Simulation summary

| compound | case | method | remark | result |
|---|---|---|---|---|
| amorphous Si₃N₄ with surface densities of 4.3 NH₂ and 4.3 NH per nm² | p-toluidine adsorbed, 1.16 nm² supercell, gas pressure 10 Pa | transition-state theory on HSE06-D3(BJ)//r²SCAN+rVV10 | not checked against measurements; one patch of a glass that a learned potential made; the slab has a lower form | log10(equilibrium coverage) of the molecularly adsorbed species at 250 °C, as a fraction of sites and with reactions neglected -5.1 |
| amorphous Si2N2O with 1.7 NH2, 3.4 OH and 3.4 NH per nm² | band of the O-H stretch of hydrogen-bonded OH bonded to Si (the higher in wavenumber of 2 such; one mode per cell), 1.2 nm² cell | PBEsol | such values missed their lab check in r2SCAN+rVV10; one small patch, and a learned potential made the glass | vibrational frequency in the harmonic approximation 3432 cm⁻¹ |
| reaction step from MoF₅* and BH₂* to MoF₄* and BH₂F* on the Mo(110) facet | - | optB88-vdW//rev-vdW-DF2 | the same calculation in rev-vdW-DF2 missed its lab check; the saddle is only one stage's, and another may be higher; DFT didn't follow the whole path | Ea relative to separately adsorbed reactants 0.78 eV |
| amorphous In-Ga-Zn oxide (In:Ga:Zn = 3:1:1) | O atom (bonded to 1 Ga and 2 Zn at 1.79 to 1.94 Å) (the higher in coupling of 2 such), defect-free, quenched sample 4 | r²SCAN with semicore states | such values missed their lab check; a learned potential made the glass; the sign means little, as η is near 1 | ¹⁷O quadrupolar coupling constant C_Q 4.88 MHz |